Simulation summary

| Compound | Case | Method | Remark | Quadrupole coupling C_Q of ⁷¹Ga [MHz] |
|---|---|---|---|---|
| low-density non-crystalline InGaZnO4 (mass density 5.24 g/cm³) | Ga atom (bonded to 4 O at 1.82 to 1.86 Å), non-defective cell, melt-quench realization 7 | r2SCAN with semicore states | such values missed their lab check; a learned potential made the glass | -15.2 |